Calculated properties

crystal; system; functional; remark; O 1s XPS binding energy shift vs. the mean over O atoms in the defect-free film [eV]
low-density amorphous InGaZnO4 (4.75 g/cm³); "O atom (of a hydroxyl; neighbours Ga at 1.96 Å (which has 4 O), In at 2.20 Å (6 O), In at 2.49 Å (6 O); H at 0.982 Å; 0.98 Å from the defect) at interstitial H (charge +1; as a hydroxyl; nearest metals Zn at 2.4 Å, Ga at 2.5 Å, Ga at 2.6 Å, In at 2.8 Å and In at 3.0 Å)"; HSE06 ΔSCF on r²SCAN geometries; "a learned potential made the glass; includes a lasting rearrangement of the glass; without the cell's charged background, about 0.2 eV higher per unit of positive charge"; 1.81